Calculated properties

compound; space group; system; theory; remark; static ε_r; measured
ZnSiO3; R32; -; PBEsol; -; 17.8; -
Li₂CdGeSe₂S₂; P1; -; PBEsol; -; 8.5; -
RbZnAlBr₆; P312; -; PBEsol; -; 7.5; -
GaAl₄PAs₄; Imm2; under an applied pressure of 1.5 GPa; r²SCAN; -; 10.4; -
RbLiZnO₂; I-4m2; -; PBEsol; -; 14.7; -
GaAlB₃N₅; R3m; (0001) biaxial strain, ε = -0.75%; PBEsol; -; 9.5; -
Mg₄ZnS₂TeSe₂; Cm; -; PBEsol; -; 8.0; -
ZnCN₂; I-42d; ε_[110] = -1%, uniaxial; r²SCAN; -; 6.7; -
layered LiNbO₂; -; -; r2SCAN+D3(BJ)-ATM; -; 14.4; -
SrCa2As2; P-3m1; -1.2% biaxial strain in the (0001) plane; r²SCAN; -; 12.8; -
Ba₂InBiO₆; R-3; -; r²SCAN; doubtful; 21.4; -
cubic BaZrO₃; Pm-3m; ε_[001] = +2%, uniaxial; r²SCAN; -; 79.5; unstrained BaZrO3 (Pm-3m): static permittivity 43 (ceramic, at 1 MHz)
BaTiO3; R-3; -; PBEsol; -; 17.5; BaTiO3 (P4mm): static permittivity 1700 (poled ceramic)
LaBiO2Se; P21/m; -1.5% uniaxial strain along [001]; r²SCAN; -; 27.6; -
CsBeBrCl₂; Cc; -; r²SCAN; -; 5.2; -
InGa₄P₅; R3m; ε_[0001] = +2%, uniaxial; r²SCAN; -; 12.0; -